{"compound": "TaPdZn2", "space_group": "P4/mmm", "system": "(110) surface, 10.1 Å film", "method": "GGA-PBEsol", "surface energy [J m-2]": 2.0}
{"compound": "GdAl2Si2", "space_group": "P-3m1", "system": "(11-20) slab, 4.2 Å film", "method": "HSE", "D(E) averaged from about 0.2 eV below to about 0.2 eV above EF [states/eV per atom]": 0.309, "spin polarisation in the vicinity of the Fermi level [%]": 7.37, "largest on-site spin moment [μ_B]": 7.130}
{"compound": "PtSCl2", "space_group": "P-1", "method": "GLLB-SC", "calculated band gap [eV]": 3.0}
{"compound": "Y3FeAg", "system": "(010)-oriented film, about 8 Å thick (on the ordered crystal's own axes), with Cu for the outermost Ag", "method": "GGA-PBEsol", "magnetization M [Bohr magnetons per atom]": 0.0}
{"compound": "MnFe2Ni3", "space_group": "C2/m", "method": "MACE-MPA-0 (machine-learned potential)", "softest optical mode frequency at q = 0 (negative if unstable) [cm⁻¹]": 106.4}
{"compound": "Fe2AgS3", "system": "(001)-oriented film, about 11 Å thick, with Te for the outermost S", "method": "r²SCAN", "remark": "doubtful", "workfunction [eV]": 5.1}
{"compound": "1T-TiTe2", "space_group": "P-3m1", "method": "PET-OMat-S (machine-learned potential)", "remark": "doubtful: it includes the strain energy of another functional's geometry", "formation energy per atom [eV atom⁻¹]": -0.7, "experiment": "formation enthalpy -50.9 kcal/mol"}
{"compound": "Ca3Ti5SbO12", "space_group": "Cm", "system": "close pair", "method": "HSE", "D(E) averaged from about 0.4 eV below to about 0.4 eV above EF [states/eV per atom]": 0.075}
{"compound": "PdTeI", "space_group": "P42/mmc", "system": "(001) slab, 5.6 Å film", "method": "HSE12", "remark": "doubtful: it includes the strain energy of another functional's geometry", "surface energy [J m-2]": 0.2}
{"compound": "YAl2In3Te6", "space_group": "C2/m", "method": "r²SCAN", "formation energy per atom [eV atom⁻¹]": -0.6}
{"compound": "NbW4Mo5", "space_group": "P4/mmm", "system": "neutral Mo on the Nb site (Mo_Nb), 40-atom cell, from the pure elements", "method": "PET-MAD-S 1.6 (machine-learned potential)", "formation enthalpy [eV]": 0.2}
{"compound": "Zr3CoBi", "space_group": "P21/m", "system": "(010) surface, 7.9 Å film", "method": "HSEsol", "remark": "doubtful: it includes the strain energy of another functional's geometry", "surface energy [J m-2]": 1.8}
{"compound": "LaZnIn", "space_group": "P31m", "system": "Al-for-Zn substitution (Al_Zn) (next to 3 In and 6 La), 1 in 9", "method": "vdW-DF3-opt1", "remark": "doubtful: it includes the strain energy of another functional's geometry", "energy of substitution [eV]": 0.0}
{"compound": "Mg2Sc2Zr", "system": "(001) film, about 11 Å thick (on the ordered crystal's own axes), with Ag for the outermost Mg", "method": "GGA-PBEsol", "D(E) averaged from about 0.2 eV below to about 0.2 eV above EF [states/eV per atom]": 0.907}
{"compound": "HfZrC2", "space_group": "P-3m1", "system": "neutral C vacancy defect (v_C) (next to 6 Zr), 36-atom cell, from the pure elements", "method": "PET-OMat-S (machine-learned potential)", "formation enthalpy [eV]": 1.0}
{"compound": "NbVSb4", "space_group": "Cm", "system": "(010) slab, 5.4 Å film", "method": "r²SCAN", "workfunction [eV]": 4.4}
{"compound": "Ca2Mg4Zn", "space_group": "R-3m", "system": "(0001) slab, 22.2 Å film", "method": "r²SCAN", "workfunction [eV]": 3.9}
{"compound": "Sr4CaO5", "space_group": "I4/m", "system": "(110) slab, 5.6 Å film", "method": "r2SCAN+D4", "surface energy [J m-2]": 1.1}
{"compound": "MgCu5", "space_group": "P6/mmm", "method": "TM", "D(E) averaged from about 0.4 eV below to about 0.4 eV above EF [states/eV per atom]": 0.340}
{"compound": "AlVO4", "space_group": "Fd-3m", "method": "M06-SX", "remark": "doubtful: the cells may differ in a second way, such as a distortion that only some of them made, so their differences needn't come from the stated change", "calculated band gap [eV]": 5.1}
{"compound": "Cd2OTe", "space_group": "I-42d", "system": "(110) slab, 4.1 Å film", "method": "N12-SX", "calculated minimum direct band gap [eV]": 2.882}
{"compound": "Ba2Au4ZnGa3", "space_group": "C222", "system": "Si substituting for Ga (4-fold site), 1 in 9", "method": "r2SCAN+rVV10", "D(E) averaged from about 0.4 eV below to about 0.4 eV above EF [states/eV per atom]": 0.462}
{"compound": "MnAgIn2SeS3", "space_group": "Cm", "method": "GGA-PBEsol", "ρ [g/cm3]": 4.846, "avg. NN distance rNN [Å]": 2.423, "cell length a [Å]": 8.357, "lattice constant b [Å]": 8.215, "lattice constant c [Å]": 7.017, "interaxial angle β in the conventional cell [degrees]": 126.1}
{"compound": "MnWO4", "space_group": "P-1", "method": "HSE", "D(E) averaged from about 0.4 eV below to about 0.4 eV above EF [states/eV per atom]": 0.057, "largest on-site spin moment [μ_B]": 4.289, "experiment": "MnWO4 (P2/c): ordered moment 4.42 μB (for Mn)"}